Calculated properties

Ti2VBi (space group P4/mmm) by AM05 => density of states within about 0.4 eV of the Fermi energy 0.980 states/eV per atom
Ga2MgSiN4 (space group I-42m, #121) by MACE-MPA-0 (machine-learned potential) => volume 11.2 Å³/atom